Calculated properties

1. Y5Si3 (Fmmm), Al substituting for Si (10-fold site), 1 in 12: optB88-vdW (remark: doubtful: it includes the strain energy of another functional's geometry) substitution energy 0.66 eV
2. hexagonal MnZr5Sb3 (P63/mcm, hexagonal), zirconium-site tungsten (8-fold site), on 1 of 20 sublattice sites: HSE06 hybrid DFT (remark: doubtful) substitution energy 2.69 eV
3. vacancy-ordered double perovskite Cs2TeBr6, bromine-site sulfur, on 1 of 24 sublattice sites: PET-OMat-S (machine-learned potential) substitution energy 1.87 eV
4. beta-Sr2SiO4, oxygen-site germanium (site 3 of 4), on 1 of 16 sublattice sites: r2SCAN meta-GGA substitution energy 8.91 eV
5. monoclinic Zn4HgCd3S8 (Pm, monoclinic), cadmium-site indium (site 3 of 3), on 1 of 6 sublattice sites: PET-MAD-S 1.6 (machine-learned potential) substitution energy 0.23 eV
6. trigonal InVTiC (P-3m1, trigonal), indium-site zinc, on 1 of 8 sublattice sites: r²SCAN+rVV10 substitution energy 0.25 eV
7. 2H-WS2, tungsten-site tin, on 1 of 8 sublattice sites: DFT-LDA (remark: doubtful: it includes the strain energy of another functional's geometry) substitution energy 5.48 eV
8. monoclinic AgMo7 (C2/m, monoclinic), silver-site zinc, on 1 of 4 sublattice sites: r²SCAN+SOC (remark: doubtful: it includes the strain energy of another functional's geometry) substitution energy -1.37 eV